First-principles data

formula & system & method & remark & defect-pair binding energy with a neighbouring V_Hf (positive: attractive, negative: repulsive) [eV] \\
\hline
amorphous Hf41Si11N48 with one Hf atom replaced by Al & site average & PBEsol on r²SCAN geometries & not checked against measurements; a learned potential made the glass; some hops differ from the host atom's; only 2 sites gave a value; sites were chosen for an easy hop of the host's atom & -0.06 \\